* CoFe4 (#87): SevenNet-l3i5 (machine-learned potential) formation energy -0.09 eV per atom
* Zn6SSe5 (Cm): DFT-LDA (remark: doubtful: it includes the strain energy of another functional's geometry) formation energy -0.60 eV per atom